{"formula": "Li₂TaNbO₆", "sg": "C2/m, #12", "xc": "HSE06@PBE", "calculated E_g [eV]": 5.8}
{"formula": "beta-tridymite SiO₂", "sg": "P6₃/mmc, #194", "case": "-0.8% uniaxial strain along [0001]", "experiment": "unstrained SiO2 (phase not stated): band gap 9.0 eV (300 K)", "xc": "HSE06@PBE", "calculated E_g [eV]": 7.2}
{"formula": "CuInCl4", "sg": "Cmmm", "case": "at 6 GPa", "xc": "DFT-PBEsol", "remark": "doubtful", "calculated E_g [eV]": 0.4}
{"formula": "Al8Se5S3", "sg": "Cm", "xc": "PBE+D3(BJ)", "calculated E_g [eV]": 1.2}
{"formula": "ordered Cd₀.₈₇₅Hg₀.₁₂₅Te", "sg": "Cm, #8", "xc": "HSE06@PBE", "calculated E_g [eV]": 1.3}
{"formula": "InAlPSb", "sg": "R3m, #160", "xc": "SCAN", "calculated E_g [eV]": 0.0}
{"formula": "GaAlNSb", "sg": "P-6m2", "xc": "RPBE", "calculated E_g [eV]": 0.0}
{"formula": "LiF", "sg": "Fm-3m", "experiment": "band gap 13.6 eV (direct, at zone centre)", "xc": "GW (G0W0@PBE)", "calculated E_g [eV]": 13.7}